{"formula": "Sr2AlNbO6", "sg": "P4/mmm", "case": "biaxially strained by -2% in the (100) plane", "xc": "LDA", "average electron effective mass [mₑ]": 0.39}
{"formula": "rhombohedral BaTiO3", "case": "+1.6% [0001] uniaxial strain", "xc": "PBE", "average electron effective mass [mₑ]": 1.71, "experiment": "BaTiO3 (P4mm): electron mass = 6.5 m_e (n-type)"}
{"formula": "SrBaTi2O6", "sg": "P4/mmm", "case": "biaxially strained by +1% in the (001) plane", "xc": "PBEsol", "average electron effective mass [mₑ]": 0.57}
{"formula": "CdHgZn6S8", "sg": "P3m1", "case": "shear strain of +4.5% between the [11-20] and [1-100] directions", "xc": "PBEsol", "average electron effective mass [mₑ]": 0.15}
{"formula": "Al3GaS6", "sg": "R3", "xc": "PBE", "average electron effective mass [mₑ]": 0.72}
{"formula": "Y2ScInN4", "sg": "P2/m", "xc": "AM05", "average electron effective mass [mₑ]": 0.26}
{"formula": "Cd3S2Se", "sg": "Cm", "case": "biaxially strained by -2.25% in the (100) plane", "xc": "PW91", "average electron effective mass [mₑ]": 0.10}
{"formula": "SnCSi2O8", "sg": "Imm2", "xc": "mBJ", "average electron effective mass [mₑ]": 0.40}
{"formula": "AlF3", "sg": "Pm-3m", "case": "biaxially strained by -1% in the (001) plane", "xc": "r2SCAN+D3(BJ)", "average electron effective mass [mₑ]": 0.57}
{"formula": "AuAlSe2", "sg": "Pmn2_1", "case": "-1.2% [100] uniaxial strain", "xc": "PBE+D3(BJ)", "remark": "doubtful: the gap is so narrow that the bands may be inverted", "average electron effective mass [mₑ]": 0.27}
{"formula": "SnGe3Si2N8", "sg": "Pm", "xc": "WC", "average electron effective mass [mₑ]": 0.31}
{"formula": "MgBeSe2", "sg": "R-3m", "xc": "LDA (VWN)", "average electron effective mass [mₑ]": 0.31}